| Formula | Case | Method | Remark | E_form per atom (vs. bulk metal) [eV] | E_b/n relative to isolated gas-phase atoms (positive = bound) [eV] |
|---|---|---|---|---|---|
| Mg_2 adsorbed on TMS-functionalized α-cristobalite SiO2(101) (2.4 O-TMS and 2.4 OH groups per nm²) | most favorable adsorption geometry found, cluster unreacted with the surface | r2SCAN+rVV10 | this method missed its lab check; an atom lies within the surface | 1.59 | 0.22 |